triclinic C30H32N2O2 [#2], at p = 2 GPa; DD-RSH-CAM; theoretical lowest direct bandgap 2.192 eV
orthorhombic Ti2V2CN3 [#65], uniaxial [001] strain of +3.6%, laterally clamped; GGA-PBEsol; electronic density of states near the Fermi level (within about 0.2 eV) 0.516 states/eV per atom; strain energy 18.04 meV per atom; uniaxial stress (tension positive) 18.02 GPa
monoclinic Mg2Cu2Si3 [#12]; PET-OMat-S (machine-learned potential); polycrystalline shear modulus in the Voigt-Reuss-Hill approximation 19.68 GPa; E_Hill 54.64 GPa; polycrystalline Poisson's ratio ν (Hill average) 0.388; polycrystalline P-wave velocity 5.196 km/s; transverse sound velocity v_t of the polycrystalline aggregate 2.222 km/s; Debye temperature Θ_D from the average sound velocity 300.1 K
monoclinic MoTiTe4 [#10]; r²SCAN+rVV10 (remark: doubtful: a missing or small moment may come from starting with too little spin, or none); electronic density of states near the Fermi level (within about 0.2 eV) 0.643 states/eV per atom
BaCaO2 [P4/mmm]; GGA-PBEsol; bulk modulus K 90 GPa
orthorhombic Cr2Ni2AgAu3 [#69]; HSE; electronic density of states near the Fermi level (within about 0.2 eV) 0.208 states/eV per atom; electron spin polarization in an energy window around E_F -4.86 %; largest atomic spin magnetic moment 4.090 μB
Ta4BC [P4/mbm]; PET-OMat-S (machine-learned potential) (remark: without LO-TO splitting); ω_max(Γ) 592 cm-1
trigonal In2GaAlP4 [#156]; GGA-PBEsol; average volume per atom 22.8 Å³ per atom
trigonal Zn3Se2Te [#156]; HSE; ΔH_f -0.76 eV per atom
W5VN6 [P3m1]; MACE-MPA-0 (machine-learned potential) (remark: without LO-TO splitting); ω_max(Γ) 540 cm-1
monoclinic ScTaS4 [#10], (100) in-plane biaxial strain of +0.8%; HISS+SOC; theoretical electronic band gap 1.17 eV
IrPt3 [Pm-3m]; DFT-LDA (remark: doubtful); electronic density of states near the Fermi level (within about 0.2 eV) 1.506 states/eV per atom; mean Fermi velocity ⟨v_F⟩ 3.347 10⁵ m/s
hexagonal WC [#194]; HSE; electronic density of states near the Fermi level (within about 0.2 eV) 0.209 states/eV per atom; E − E(WC-type) 263.6 meV per atom
SnGeO4 [Cmmm]; GGA-PBEsol; average volume per atom 10.8 Å³ per atom
diamond cubic Si [Fd-3m]; HSE06+BSE; R(589 nm) 36.89 %; n at 589 nm 4.094 [expt.: refractive index = 3.4 (rounded)]
rhombohedral Hg2BiSbO6 [#148]; RPA@r²SCAN; ΔH_f -1.03 eV per atom
Sr3WO6 [C2/m], +2% biaxial strain in the (010) plane, other dimensions held; r²SCAN; theoretical lowest direct bandgap 3.501 eV
tetragonal CuBS2 [#122], (100) in-plane biaxial strain of +0.8%; GGA-PBEsol; average volume per atom 14.0 Å³ per atom
In4Ga2AlP7 [R3m], +1% uniaxial strain along [1-100]; r²SCAN; average Poisson strain -0.248 %
tetragonal KNaCdSnS4 [#82], ordered I-4 structure with 100% unlike-atom pairs; PET-OMat-S (machine-learned potential); average volume per atom 28.1 Å³ per atom
imiterite (Ag2HgS2); GGA-PBEsol; ΔH_f -0.09 eV per atom
tetragonal Ni8CuAg [#83]; HSE; theoretical electronic band gap 0.00 eV
orthorhombic NiGaF5 [#71], fixed ZnGaF5 cell; r²SCANh; largest atomic spin magnetic moment 1.831 μB
Fe2CoNi5 [Pmmm], -1.2% uniaxial strain along [001]; GGA-PBEsol; lattice parameter a 3.486 Å; unit cell dimension b 3.538 Å; c 6.839 Å; density 9.136 g/cm³; average nearest-neighbor distance 2.438 Å; minimum first-shell coordination distance d_min of Co 2.429 Å
Cd3InTa2Pd18 [I4mm]; PET-OMAD-S (machine-learned potential); ΔH_f -0.44 eV per atom
Ti4NbMoNi2 [P4/mmm]; r²SCAN; average volume per atom 14.9 Å³ per atom
orthorhombic GeSi5 [#21]; r²SCAN; average volume per atom 20.5 Å³ per atom
monoclinic BaMnSb2O8 [#12], FM configuration; HSE; magnetic moment per atom 0.25 Bohr magnetons per atom
rhombohedral Mg2Cu3Si [#166]; PET-OMat-S (machine-learned potential); elastic stiffness coefficient c44 48.68 GPa; polycrystalline Poisson's ratio ν (Hill average) 0.261; polycrystalline P-wave velocity 5.666 km/s; transverse sound velocity v_t of the polycrystalline aggregate 3.224 km/s; Debye temperature Θ_D from the average sound velocity 439.1 K
rhombohedral Cd2Sn2S3Se [#166]; HSE (remark: doubtful: it includes the strain energy of another functional's geometry); ΔH_f -0.46 eV per atom
HfTa2Ge2 [P4/mbm], +2% uniaxial strain along [110]; HSEsol+SOC; electronic density of states near the Fermi level (within about 0.2 eV) 0.188 states/eV per atom
rhombohedral ScNiCr2O6 [#146]; HSE (remark: not the ground state); magnetic moment per atom 0.70 Bohr magnetons per atom